{"compound": "MgFePd14", "space_group": "P4/mmm", "method": "r²SCAN + SOC", "magnetic anisotropy constant [MJ/m³]": -0.39, "magnetic anisotropy energy [meV per magnetic atom]": -0.57}
{"compound": "CaNb deposited on amorphous SiO2", "method": "DFT (r2SCAN)", "remark": "a learned potential made the glass; the effective work function missed its lab check", "unrelaxed work of separation [J/m²]": 2.310}
{"compound": "PdAuZn4", "space_group": "C2/m", "method": "DFT (r2SCAN)", "quadrupole coupling size (Au) [MHz]": 171, "highest NQR line (Au) [MHz]": 85.7}
{"compound": "La2MgMnO6", "space_group": "R-3", "system": "600 K", "method": "r²SCAN+U", "frequency below which heat is carried (50%) [cm-1]": 107, "frequency below which heat is carried (90%) [cm-1]": 440}
{"compound": "Ga3PTe3", "space_group": "Cm", "method": "HSE06 + SOC", "undoped Seebeck coefficient (best conducting, 300 K) [μV/K]": -5}
{"compound": "Ba4RhP", "space_group": "C2/m", "method": "r²SCAN+rVV10", "nearest neighbours (Ba–Rh) [Å]": 3.03, "nearest neighbours (Ba–P) [Å]": 3.13}
{"compound": "V3Cr2Ru", "space_group": "P4/mmm", "method": "DFT (r2SCAN)", "spin wave stiffness [meV Å²]": 5220, "exchange stiffness [pJ/m]": 16}
{"compound": "glassy Ge-Te-Sb (30 at.% Te and 21 at.% Sb, balance Ge)", "method": "r²SCAN with HSE06's shift", "remark": "a learned potential made the glass; this method failed a lab check: Tauc gap, between like materials", "calculated Tauc gap [eV]": 0.363}
{"compound": "monoclinic Sr2ScSbO6", "system": "Sr-on-Sc antisite, in the growth environment that most promotes this defect", "method": "r²SCAN with HSE06 band edges", "remark": "further charges may be stable", "formation energy with Fermi level in mid gap [eV]": 0.55}
{"compound": "Ba2Sr13", "space_group": "P-1", "method": "DFT (r2SCAN)", "net moment [μB/atom]": 0.0}
{"compound": "LaMn3Ga4O12", "space_group": "Im-3", "system": "600 K", "method": "r²SCAN+U", "four phonon percent of heat carrying phonons scattering": 9, "tunnelling percent of conductivity": 17}
{"compound": "trigonal tellurium", "system": "H in an interstitial position", "method": "hybrid DFT (HSE06)", "transition level below conduction band (+1/0) [eV]": 0.06, "transition level below conduction band (0/-1) [eV]": 0.01}
{"compound": "Y2CoFeO6", "space_group": "C2/m", "method": "r²SCAN+U", "other spins edge below the valence band top [eV]": 0.34, "other spins edge above the conduction band bottom [eV]": 0.54}
{"compound": "NaBaP3O9", "space_group": "P212121", "system": "300 K", "method": "DFT (r2SCAN)", "four phonon percent of heat carrying phonons scattering": 9, "tunnelling percent of conductivity": 23}
{"compound": "Ca2GeSiN4", "space_group": "I-4", "system": "Ge-on-Si antisite, chemical potentials set by the host's decomposition products", "method": "r²SCAN with HSE06 band edges", "remark": "further charges may be stable", "formation energy with Fermi level at valence band top (charge +1) [eV]": 0.15, "formation energy with Fermi level at valence band top (charge 0) [eV]": 0.00}
{"compound": "Li7TaO6", "space_group": "R3", "system": "Ta-on-Li antisite, Wyckoff position 3a at (0, 0, 0), chemical potentials most favourable to the defect", "method": "r²SCAN with HSE06 band edges", "formation energy with Fermi level at valence band top (charge +1) [eV]": -0.08}
{"compound": "Ca2MnRh2", "space_group": "Immm", "method": "r²SCAN + SOC", "orbital moments (spins along c, Mn) [μB]": 0.029, "orbital moments (spins along [1 −0.21 0], Mn) [μB]": 0.013}
{"compound": "BiAl2Se4", "space_group": "P4/nnc", "method": "r²SCAN + SOC", "undoped Seebeck coefficient (a, 900 K) [μV/K]": 21, "undoped Seebeck coefficient (c, 900 K) [μV/K]": 333}
{"compound": "Ni2IrCu", "space_group": "Cmmm", "system": "193Ir Mössbauer spectrum", "method": "DFT (r2SCAN)", "quadrupole splitting (Ir) [mm/s]": 0.39, "field gradient Vzz (Ir) [×10²¹ V/m²]": 2.42, "field gradient's asymmetry (Ir)": 0.51}
{"compound": "W3Se2S4", "space_group": "P3m1", "system": "p-type carriers", "method": "r²SCAN + SOC", "remark": "The undoped crystal's own electrons and holes change the coefficient by 10 μV/K or more up to 10¹⁹ per cm³ at 900 K, and the second set's often at heavier doping and lower temperature too. Those values hang on the gap, and on giving electrons and holes the same relaxation time. r2SCAN usually makes a gap too narrow. HSE06 gives these bands a gap of 1.06 eV", "highest power factor over relaxation time (with a coefficient of at least 100 microvolt per K, 600 K) [×10¹⁰ W/(m K² s)]": 5.8, "highest power factor over relaxation time (with a coefficient of at least 100 microvolt per K, 900 K) [×10¹⁰ W/(m K² s)]": 14}
{"compound": "6R-calcium disilicide", "system": "p-type carriers", "method": "HSE06 + SOC", "Seebeck coefficient at 600 K (doping 1e+21 per cm³) [μV/K]": -19}
{"compound": "Ti3Rh2Ir", "space_group": "P4/mmm", "method": "DFT (r2SCAN)", "field gradient Vzz (Ir) [×10²¹ V/m²]": -2.16, "field gradient's asymmetry (Ir)": 0.00, "quadrupole coupling size (Ir) [MHz]": 42.6, "highest NQR line (Ir) [MHz]": 21.3}
{"compound": "NaBa3Ir2O9", "space_group": "P63/mmc", "method": "r²SCAN + SOC", "orbital moments (spins along c, Ir) [μB]": -0.011, "orbital moments (spins along a, Ir) [μB]": 0.073}
{"compound": "Cs3IrCl7", "space_group": "P4/mbm", "system": "Mössbauer signal from 193Ir nuclei", "method": "r²SCAN+rVV10", "quadrupole splitting (Ir) [mm/s]": -6.27, "field gradient Vzz (Ir) [×10²¹ V/m²]": -40.7, "field gradient's asymmetry (Ir)": 0.00}